Computed values

| compound | space group | system | functional | remark | result |
|---|---|---|---|---|---|
| SnSbBS4 | P21 | (100) surface, ending in half a plane of S over B | r2SCAN+rVV10 | - | tensile surface stress averaged over directions -0.1 N/m |
| SrNi₂V₂O₈ | I4₁cd | (110) surface plane, terminated by half a layer of O over O (out of NiV₂O₄), NiV₂O₃ (out of NiV₂O₄), half a layer of O, O, Sr₂Ni₂O₂, O and 2 O, from the bulk band edges | HSE06 | - | ionization energy 9.23 eV |
| Ag₂VSe₄ | P4̄2m | - | r2SCAN+rVV10 | - | layer net moment 0.51 μB per formula unit; layer thickness between outermost nuclei 2.97 Å; layer strain when freed 0.0 %; layer spacing in the crystal 5.43 Å; shortest contact between layers 3.52 Å |
| tetragonal Sr₂NiMoO₆ | - | neutral O vacancy, Wyckoff position 8h (0.22, 0.29, 0), in the O-rich limit | r2SCAN+U | - | formation energy 4.60 eV |
| Ge4SeS3 | P-1 | Nd on Ge's site, site 2i at 0.38 0.25 0.88, in the growth that favours it most | r2SCAN+rVV10 with HSE06 band edges | further charges may be stable | formation energy with Fermi level in mid gap 1.18 eV |
| CaCrO₄ | I4₁/amd | Cr vacancy, in the growth limit that most favours this defect | r2SCAN with HSE06 band edges | - | formation energy with Fermi level in mid gap 4.61 eV |
| Sr₂MgTeO₆ | C2/m | N incorporated on the O sublattice, 8j site at (0.02, 0.26, 0.28) | DD-RSH-CAM | - | transition level above valence band (+1/0) 2.58 eV; transition level below conduction band (+1/0) 3.81 eV; transition level above valence band (0/-1) 3.63 eV; transition level below conduction band (0/-1) 2.75 eV |
| La₂Zn₂SbAsO₂ | P4mm | (102) surface plane, terminated by Zn over O and As, from the bulk band edges | r²SCAN | - | ionization energy 3.86 eV |
| RhPt₄ | I4/m | (121) surface plane, terminated by RhPt₄ over RhPt₄ | r²SCAN | - | tensile surface stress averaged over directions 4.5 N/m |
| Ca2PdO4 | Pbam | (010) surface, ending in Ca over O, from the bulk band edges | r²SCAN | - | electron affinity 3.41 eV |
| NaPrTe₂ | Fd3̄m | Na vacancy, in the growth limit that most favours this defect | r2SCAN+rVV10 with HSE06 band edges | further charges may be stable | formation energy with Fermi level in mid gap 0.78 eV |
| Rh₂CrSn | I4/mmm | (101) surface plane, terminated by half a layer of Cr over Rh | r²SCAN | - | work function 3.77 eV |